crystal & space group & case & functional & remark & substitutional energy [eV] \\
\hline
orthorhombic InAlBP$_{3}$ & Pmn2$_{1}$ & Si incorporated on the In sublattice (Si$_{In}$), substituted fraction x = 1/4 & MACE-MPA-0+D3(BJ) (machine-learned potential) & - & -0.36 \\
RuRh2Al3 & P4/mmm & In substituting for Al (8-fold site), 1 in 12 & DFT (LDA) & doubtful: it includes the strain energy of another functional's geometry & 1.88 \\
tetragonal ScCu$_{6}$Si$_{2}$ & P4/mmm & Hf incorporated on the Sc sublattice (Hf$_{Sc}$), substituted fraction x = 1/4 & DFT-PBEsol & - & 0.31 \\
clinoenstatite-type magnesium metagermanate & - & B incorporated on the Ge sublattice (B$_{Ge}$), substituted fraction x = 1/8 & MACE-MPA-0 (machine-learned potential) & - & -0.08 \\
Ti2NbSn & Fm-3m & As substituting for Sn, 1 in 8 & DFT-HSE06 & - & -0.41 \\
Co2Si & Pnma & Pt substituting for Co (site 1 of 2), 1 in 16 & DFT-HSE06 & doubtful: it includes the strain energy of another functional's geometry & -1.13 \\
zinc-blende BP & F-43m & Cu substituting for B, 1 in 27 & MS2 & doubtful: it includes the strain energy of another functional's geometry & 3.92 \\
hexagonal Bi$_{2}$Ge$_{3}$O$_{9}$ & P6$_{3}$/m & C incorporated on the Ge sublattice (C$_{Ge}$), substituted fraction x = 1/6 & DFT-HSE06 & - & 2.47 \\